DFT results

Calculations on NiRhLaCa in Amm2 with PET-OMat-S (machine-learned potential) yield a volume of 22.9 Å³ per atom.

Calculations on In8TaHf3 in I4/mmm with r2SCAN+SOC yield a volume of 22.8 Å³ per atom.